Calculated properties

r²SCAN+rVV10 with HSE06 band edges predicts that BN/Cu₂WS₄ bilayer (remark: this method failed a lab check: barrier for holes) has a hole barrier from the lower sheet into the upper of 0.318 eV.
r²SCAN+rVV10 gives SnS monolayer supported on TiN(100) a unrelaxed work of separation of 0.655 J/m², a spacing of 2.98 Å, a work function of the contact of 2.80 eV and a change of vacuum level on adding the sheet of 0.517 eV.
r²SCAN+rVV10 predicts that AlGeTe3 [R-3] has a density of 5.43 g/cm³, an energy above competing phases of -6 meV/atom and a cohesive energy of 3.36 eV/atom.
HSE06+SOC predicts that the In₀.₃₁₂₅Ga₀.₆₈₇₅P/In₀.₃₁₂₅Al₀.₆₈₇₅P interface, strained to Al₀.₇₅Ga₀.₂₅As (001) has an electron barrier from the first layer into the second of -0.234 eV, a hole barrier from the first layer into the second of 0.368 eV, a computed first layer's gap of 1.93 eV and a computed second layer's gap of 2.07 eV.